Calculated properties

| Crystal | Symmetry | System | Functional | Result | experiment |
|---|---|---|---|---|---|
| Zr3TiN4 | Cmmm | - | DFT-r2SCAN | shear modulus 161 GPa; Young's modulus 401 GPa | - |
| yttrium bismuth scandium oxide YBi17Sc6O36 | P1, triclinic | - | r2SCANh | computed VBM–CBM gap 3.51 eV | - |
| lanthanum palladium antimonide LaPdSb2 | P4/nmm, tetragonal | neutral lanthanum vacancy defect | r2SCAN+rVV10 | change in total supercell magnetisation on introducing a vacancy 0.00 μ_B | - |
| RuSbS(010) slab | P21/c, monoclinic | slab: large | RPBE | RPBE adsorption energy of CO -1.58 eV | - |
| ordered LaTe0.25S0.75 | R-3m, rhombohedral | - | DFT (LDA) | formation energy from the elements -2.12 eV/atom | - |
| SmCuCd | P-62m | (10-10) surface | DFT-r2SCAN | specific surface energy 1.19 J/m² | - |
| CaCrO3 | Pnma | - | r2SCAN, with HSE06's ε∞ | highest zone-centre phonon wavenumber with the longitudinal-optical (LO) correction 829 cm^-1 | - |
| SiSe2 | Fdd2, orthorhombic | - | r2SCAN+rVV10 | theoretical density 3.74 g cm⁻³; decomposition energy ΔEd (compound minus competing phases) 16 meV atom⁻¹; E_coh 3.90 eV/atom | SiSe2 (phase not stated): density 3.665 g/cm³, cohesive energy 3.61 eV per atom (heats of formation) |